DFT results

Th3ScPb3Bi [P3m1] was studied in DFT (r2SCAN), where its magnetization M equals 0.0 μ_B/atom.

Within DFT (r2SCAN), LiTm2PS2 [R3m] (remark: 4f moments left out) is found to have a magnetization M of 0.0 μ_B/atom.

Sr2MgO2Cl2 [I4/mmm] (carriers: both) was studied in PBEsol, with HSE06's band energies, where its acoustic scattering fraction of the p-type resistivity ρac/ρ (nearest 5%) equals 0.0 % and its hole DOS effective mass from the HSE06 band structure equals 3.36 m_0.

Within DFT (r2SCAN), PaPtCd [P-62m] is found to have a crystallographic density Dx of 13.85 g/cm^3, a formation energy with respect to competing phases of 72 meV atom⁻¹, a cohesive energy of the solid of 5.01 eV/atom and a DOS at the Fermi level of 0.76 per eV per atom.